DFT results

When the reaction O-H* + AlMe3 → O-AlMe2* + CH4 (first ligand exchange) on α-quartz SiO2(0001) carrying 9.7 geminal silanols per nm² of surface (A = 1.44 nm² per surface cell) is calculated with HSE06-D3(BJ)//r2SCAN+rVV10 (remark: not checked against measurements), the E_ads before reaction (negative = bound) is -1.01 eV, the reaction energy with both reactants and products at infinite separation is -2.00 eV, the reaction energy from separated reactants to separated products, best site found is -2.78 eV, the E_rxn with the gaseous product still adsorbed, relative to the separated reactants is -2.18 eV and the desorption energy of the volatile product is 0.18 eV.